First-principles data

Ca2 Ga3 Mn1 Pt4 in P-4m2
functional: r2SCAN
formation energy per atom: -0.9 eV per atom

Cu1 Ge4 Pd3 Y2 in P-4m2
functional: r2SCAN
formation energy per atom: -0.7 eV per atom

Ba4 Br1 Pt2 in R-3m
functional: r2SCAN+rVV10
formation energy per atom: -1.1 eV per atom

C6H14Bi2I8N2O4S2 in P21
functional: r2SCAN+rVV10
formation energy per atom: -0.5 eV per atom

Hf1 Nb3 Ta2 in P4/mmm
functional: r2SCAN
formation energy per atom: 0.0 eV per atom

BiInSnO6 in P42nm
functional: r2SCAN
formation energy per atom: -1.5 eV per atom

C30H28N2NiS4 in P-1
functional: r2SCAN+rVV10
formation energy per atom: 0.0 eV per atom

Cs2SnPo3 in C2/m
functional: r2SCAN+rVV10
formation energy per atom: -0.7 eV per atom

Ni8 Pt2 Sb1 in C2/m
functional: r2SCAN
formation energy per atom: -0.1 eV per atom

Al1 Ca8 Mg2 in Imm2
functional: r2SCAN
formation energy per atom: 0.0 eV per atom

Ga5 In1 La6 in Immm
functional: r2SCAN
formation energy per atom: -0.6 eV per atom

Li12 N6 Pu1 in R-3
functional: r2SCAN
formation energy per atom: -0.6 eV per atom

Ba1 La1 Ni2 P2 in P-3m1
functional: r2SCAN
formation energy per atom: -1.1 eV per atom

GdTa6Cl18 in R-3
functional: r2SCAN+rVV10
formation energy per atom: -1.8 eV per atom

Mn1 Pd5 Sn1 in P4/mmm
functional: r2SCAN
formation energy per atom: -0.4 eV per atom

Bi1 F6 In1 Zn1 in P312
functional: r2SCAN
formation energy per atom: -2.3 eV per atom

C14H8Br2N2O2Re in P-1
functional: r2SCAN+rVV10
formation energy per atom: -0.2 eV per atom

Al11 La1 O19 Zn1 in P63mc
functional: r2SCAN
formation energy per atom: -3.3 eV per atom

O3 Pu1 Rb1 in Pm-3m
functional: r2SCAN
formation energy per atom: -2.8 eV per atom

I2 La2 Pd1 in R-3m
functional: r2SCAN+rVV10
formation energy per atom: -1.3 eV per atom

C2H6Cd in P21/c
functional: r2SCAN+rVV10
formation energy per atom: 0.0 eV per atom

C4H8N2OS in P21/c
functional: r2SCAN+rVV10
formation energy per atom: -0.3 eV per atom

C2 Ca1 La1 Ni8 in P6/mmm
functional: r2SCAN
formation energy per atom: -0.2 eV per atom

K2 S3 Si1 in P-1
functional: r2SCAN+rVV10
formation energy per atom: -1.3 eV per atom

Nb2 Ni3 Ru3 in Pmmm
functional: r2SCAN
formation energy per atom: -0.2 eV per atom

B6 Cr1 Hf2 in P6/mmm
functional: r2SCAN
formation energy per atom: -0.8 eV per atom

Ag1 La1 Y1 in I4mm
functional: r2SCAN
formation energy per atom: -0.2 eV per atom

Fe1 Ga1 Mn1 Ta1 in F-43m
functional: r2SCAN
formation energy per atom: -0.1 eV per atom

Ga3 Rh4 Y1 in R-3m
functional: r2SCAN
formation energy per atom: -0.8 eV per atom

Y2Ni17 in R-3m
functional: r2SCAN
formation energy per atom: -0.2 eV per atom

Cu2 La3 Sn4 in C2/m
functional: r2SCAN
formation energy per atom: -0.7 eV per atom

Zr2Ti in Pnma
functional: r2SCAN
formation energy per atom: 0.1 eV per atom